First-principles data

m-HfO2, Hf-site Lu adjacent to an interstitial Li atom, charge +1, spin 1/2, about C1 symmetry, nucleus: O with 3 Hf at 2.05 to 2.15 Å, 2.7 Å from the atom with the most spin | r²SCAN on HSE06 geometries | electric quadrupole interaction constant eQV_zz/h of O-17: 0.81 MHz | Voronoi spin population of the atom: 0.059 electrons
clean GaAs(110) surface, surface Ga atom (bonded to 3 As, and to F of the adsorbate; 0.3 Å below the adsorbate-free surface's top heavy atom) beside the adsorbed product of the step WF6 → WF5* + F*, surface coverage 0.74 nm⁻² | HSE06 ΔSCF on r²SCAN+rVV10 geometries (remark: its lab check passed, but had no case like this; its calibration, in a metal, may not carry over; the product may have lower forms; less sure, as electrons probably drifted into a level that the hole pulls down) | BE(Ga 2p3/2) relative to E_vac of the surface prior to adsorption (single-line experimental calibration): 1121.86 eV